Computed values

| Formula | Space group | Case | Functional | Harmonic mode frequency ω (64-site supercell, Brillouin zone sampled at one point) [cm^-1] |
|---|---|---|---|---|
| diamond cubic Si | Fd-3m | interstitial F next to interstitial O, charge +1, C1 but nearly Cs symmetry, local vibrational mode: the 2nd highest of 3 | RPBE at r2SCAN's lattice | 696 |